| Formula | Symmetry | System | Method | Average volume per atom [Å³ per atom] |
|---|---|---|---|---|
| GeSc$_2$STe$_3$ | #160 | ε$_{biax}$ = +0.5% in the (0001) plane | r2SCAN+rVV10 | 26 |